{"compound": "Hf3ZrS8", "space_group": "C2/m", "system": "+3% uniaxial strain along [001]", "method": "GLLB-SC", "hole effective mass m_h* harmonically averaged over directions [m₀]": 0.730}
{"compound": "GeBi4Te7", "space_group": "P-3m1", "system": "+3% biaxial strain in the (0001) plane", "method": "DFT (LDA)", "volume [A^3/atom]": 32.3}